DFT results

AgAlSnS4 (#74); the Bethe-Salpeter equation for an X-ray absorption spectrum (on r²SCAN's bands); BSE absorption cross-section at the first S K-edge peak 0.21 Mb
KSbS2 (#15); the Bethe-Salpeter equation for an X-ray absorption spectrum (on r²SCAN's bands); BSE absorption cross-section at the first S K-edge peak 0.25 Mb
Tm2CdS4 (#227); the Bethe-Salpeter equation for an X-ray absorption spectrum (on r²SCAN's bands); BSE absorption cross-section at the first S K-edge peak 0.22 Mb
KH2PO3S (#8); the Bethe-Salpeter equation for an X-ray absorption spectrum (on r²SCAN's bands); BSE absorption cross-section at the first S K-edge peak 0.31 Mb
TlPbPS4 (#62); the Bethe-Salpeter equation for an X-ray absorption spectrum (on r²SCAN's bands); BSE absorption cross-section at the first S K-edge peak 0.27 Mb
SrCuSF (#129); the Bethe-Salpeter equation for an X-ray absorption spectrum (on r²SCAN's bands); BSE absorption cross-section at the first S K-edge peak 0.20 Mb
cobaltite (CoAsS); the Bethe-Salpeter equation for an X-ray absorption spectrum (on r²SCAN's bands); BSE absorption cross-section at the first S K-edge peak 0.31 Mb
rock-salt CaS (Fm-3m); the Bethe-Salpeter equation for an X-ray absorption spectrum (on r²SCAN's bands); BSE absorption cross-section at the first S K-edge peak 0.21 Mb
Sb2S3 (#227); the Bethe-Salpeter equation for an X-ray absorption spectrum (on r²SCAN's bands); BSE absorption cross-section at the first S K-edge peak 0.29 Mb